Task: estimate the harmonic transition-state theory on r²SCAN+rVV10//rev-vdW-DF2 result for the reaction CHCHCHC* → CCHCHC* + H* on Si-terminated C49-TiSi2(021) (axes a < c < b) (remark: the same calculation in rev-vdW-DF2 missed its lab check on barriers).
Answer: log10 of the forward rate constant in s⁻¹ at 200 °C 6.5, log10 of the forward rate constant in s⁻¹ at 300 °C 7.7, log10 of the forward rate constant in s⁻¹ at 400 °C 8.5 and log₁₀(k_−1/s⁻¹), reverse step, per site with θ = 1 for each reacting adsorbate, T = 300 °C 4.9

Q: What does harmonic transition-state theory on RPBE//rev-vdW-DF2 give for the splitting of surface-bound Co(CH3N(CH3)CH2CHN(CH3)CH3)Cl2 into CoCl2 and CH3N(CH3)CH2CHN(CH3)CH3 adsorbates on the aluminum/cobalt-terminated (110) face of CoAl (remark: may include the slab's own magnetism; the barrier may be far too high, as the path may not begin at the reactant's lowest pose)?
A: The log10 of the forward rate constant in s⁻¹ at 200 °C is -1.0, the log10 of the forward rate constant in s⁻¹ at 300 °C is 1.3, the log10 of the forward rate constant in s⁻¹ at 400 °C is 2.9 and the log₁₀(k_−1/s⁻¹), reverse step, per site with θ = 1 for each reacting adsorbate, T = 300 °C is 2.3.